| Crystal | Symmetry | Theory | Formation energy [eV atom⁻¹] |
|---|---|---|---|
| orthorhombic Pb4Mg2Se4TeS | Amm2 | MACE-MPA-0 (machine-learned potential) | -0.68 |